First-principles data

- amorphous SiO2 with 4.1 OH per nm², MoO2Cl2 adsorbed on a full inhibitor layer of pinacolborane (bound by HBpin + H* → BC6H12O2* + H2; 2.8 per nm²), 1.45 nm² cell: transition-state theory on optB88-vdW//r2SCAN+rVV10 (remark: not checked against measurements; one patch of a glass that a learned potential made; the reference layer relaxed to a lower form; the slab has a lower form; with estimated vibrations) log10(k_des/s⁻¹) for molecular desorption at 250 °C 12.0, log10(k_des/s⁻¹) for molecular desorption at 400 °C 13.0